First-principles data

- Zr2WTi2C5 (space group R-3m), B substituting for C (next to 6 Ti), 1 in 20: HSE06 mean density of states in a window of roughly ±0.4 eV centred on EF 0.176 states/eV per atom
- Ga2InTi9N3 (space group P-3m1, trigonal): PBEsol (remark: doubtful: the cell and its end members may not have kept one structure) mixing energy relative to Ti3InN and Ti3GaN in the Pm-3m structure 3.682 meV per atom
- Sc4ZrZn (space group P4/mmm): r²SCAN atomic volume 23 Å^3/atom
- Ni2PtMo (1 0 0) (space group I4/mmm, tetragonal), 3.7 Å thin film: LDA mean density of states in a window of roughly ±0.2 eV centred on EF 1.539 states/eV per atom
- TaW4Mo (space group P21/m), neutral W vacancy (next to 3 Mo and 5 W), 24-atom cell, from the pure elements: MACE-MPA-0 (machine-learned potential) formation enthalpy 4.0 eV
- SrO2 (space group Immm), (010) surface, 10.9 Å film: PBEsol+D3(BJ) E_vac − E_VBM 3.6 eV
- VAg3S3Se (space group R3m, rhombohedral), lead dopant on a silver site, on 1 of 12 sublattice sites: HSE06 substitutional energy -0.4 eV
- full-Heusler Fe2MnSi, beryllium dopant on an iron site, 25% Be doping: LDA mean density of states in a window of roughly ±0.4 eV centred on EF 0.851 states/eV per atom, spin polarization around the Fermi energy 65.57 %, total spin moment ms of the cell 5.997 Bohr magnetons, maximum site-projected spin moment 2.142 Bohr magnetons
- EuFCl (space group P4/nmm, tetragonal): HSEsol computed band-gap energy 2.5 eV
- ScSe2 (0 0 1) (space group C2/m, monoclinic), 20.9 Å thin film: HSE06 nearest-neighbor distance averaged over all atoms 2.546 angstrom, geometric slab thickness excluding atomic radii 18.82 angstrom, shortest interatomic distance d_min 2.364 angstrom
- ZrNCl, C substituting for N in a sheet, 1 in 8: HSE06 computed largest eigenvalue gap in the neighborhood of the Fermi level 2.243 eV, computed energy gap between occupied and unoccupied states 0.000 eV
- TaWN (space group P31m): MACE-MPA-0 (machine-learned potential) softest optical mode frequency at q = 0 (negative if unstable) 20.30 cm⁻¹
- rhombohedral As2Te3, bromine dopant on a tellurium site (6-fold site), on 1 of 21 sublattice sites: r²SCAN+D3(BJ) unit-cell edge length a 4.069 angstrom, unit cell dimension c 29.51 angstrom, average bond length at the dopant site (6 nearest neighbors) 3.119 angstrom, volumetric strain based on volume per atom 0.343 %
- AlCoGe (space group P4/nmm, tetragonal): r²SCAN atomic volume 14 Å^3/atom
- Zn2Cu7, (10-10) film, thickness ~12 Å, Ag replacing the outermost Cu atoms: OFR2 WF 4.7 eV
- Ru2CoAl2 (space group I4/mmm): HISS computed band-gap energy 0.0 eV
- 1T-TiS2, carbon dopant on a sulfur site, on 1 of 18 sublattice sites: HSE06 computed largest eigenvalue gap in the neighborhood of the Fermi level 0.784 eV, computed energy gap between occupied and unoccupied states 0.000 eV [measured: undoped TiS2 (C6, P-3m1): optical gap = 0.7 eV (298 K, Ti1+xS2, x near 0)]
- CuRbFCl2 (space group I4/mcm, tetragonal): HSE06 mean density of states in a window of roughly ±0.4 eV centred on EF 0.144 states/eV per atom
- NiScP (0 1 0) (space group Pnma, orthorhombic), 7.4 Å thin film: HSE06 electron affinity (EA) 3.7 eV
- ZnSn4MgO6, neutral zinc on the tin site (site 2 of 4) in a sheet, supercell of 36 atoms: HSE06 (remark: doubtful) E_vac − E_VBM 5.6 eV
- NiWO4 (space group P2/c), Ti substituting for W, 1 in 4: HSE12s (remark: not the ground state; doubtful) computed largest eigenvalue gap in the neighborhood of the Fermi level 2.656 eV [measured: undoped NiWO4 (wolframite, P2/c): band gap = 2.97 eV]
- Hf4BN3 (space group Pm-3m), neutral B vacancy, 32-atom cell: r²SCAN mean density of states in a window of roughly ±0.4 eV centred on EF 0.273 states/eV per atom
- MgLa2IrO6 (space group P21/c): HSE06 net magnetization 0.1 Bohr magnetons per atom
- ScGeSb3Te7 (space group P3m1, trigonal), neutral tellurium vacancy (site 4 of 7), 36-atom host supercell, chemical potentials taken from the elemental phases: r²SCAN+rVV10 formation enthalpy 1.8 eV
- InAu3Sc4 (space group R-3m, rhombohedral), neutral scandium on the gold site (8-fold site), 32-atom host supercell, chemical potentials taken from the elemental phases: HSE06 (remark: doubtful: it includes the strain energy of another functional's geometry) formation enthalpy 2.4 eV
- WSrO4 (1 1 0) (space group Cmc2_1, orthorhombic), 11.2 Å thin film: HSE06 electron affinity (EA) 2.4 eV
- VMnInF6 (11-20) (space group P312, trigonal), 11.0 Å thin film: HISS net magnetization 0.8 Bohr magnetons per atom
- Mg2TaPt3 (space group P4/mmm), (101) surface, 11.1 Å film: PBEsol computed band-gap energy 0.0 eV
- Au8WMo3 (space group Imm2, orthorhombic): r²SCAN mean W–neighbor distance (12 nearest neighbors) 2.856 angstrom
- Heusler AlCo2Ti (space group Fm-3m, cubic), tantalum dopant on a cobalt site, on 1 of 16 sublattice sites: PBEsol+DMFT max. long-lived d moment (PM state) 0.388 Bohr magnetons, maximum short-time (τ = 0) d-shell moment 1.589 Bohr magnetons
- TaInOBr4 (space group C2, monoclinic): rVV10 computed Eg (direct) 1.264 eV
- RhHfAs (space group Pnma, orthorhombic), phosphorus dopant on an arsenic site, on 1 of 8 sublattice sites: PET-OMat-S (machine-learned potential) substitutional energy -0.9 eV